1. MnGa2SeS3 (P1, No. 1): r2SCAN and HSE06 (remark: signs depend on the cell's orientation) piezoelectric charge coefficient d21 0.0 pC/N, piezoelectric charge coefficient d22 -0.4 pC/N, piezoelectric charge coefficient d23 0.2 pC/N, piezoelectric charge coefficient d24 -0.1 pC/N, piezoelectric charge coefficient d25 2.2 pC/N, piezoelectric charge coefficient d26 -0.4 pC/N